DFT results

[DD-r2SCAN] monoclinic hafnium dioxide (No. 14), palladium on the hafnium site, total magnetic moment 1 μB for q = -1 and 0 μB for q = -2, metastable configuration at q = -2 (remark: a lower electronic state was found): configuration coordinate displacement ΔQ for the -1/-2 transition = 2.43 amu^½ Å, largest shift in atomic position between the relaxed -1 and -2 charge states = 0.26 Å